With r2SCAN+rVV10, we obtain for a surface Si atom (bonded to H, Si and Ge, and to S of the adsorbate; 0.1 Å above the adsorbate-free surface's top heavy atom) beside adsorbed atomic S on Si0.5Ge0.5(100)-(2×1), with one H on each dimer atom (coverage 0.82 per nm²) (remark: one random arrangement of the alloy; a bond of the surface opens) a bonded Si–H distance of 1.49 Å, a d(Si–Si) of 2.36 Å, a bonded Si–Ge distance of 2.39 Å and a length of the Si-S bond to the adsorbed species of 2.15 Å.